DFT (r2SCAN) run on Cd1 I1 Sb1 Se2 (No. 12) finished: formation energy per atom = -0.51 eV atom⁻¹
DFT-PBEsol run on Bi1 Ir1 Rh1 Sb1 (No. 156) finished: formation energy per atom = -0.15 eV atom⁻¹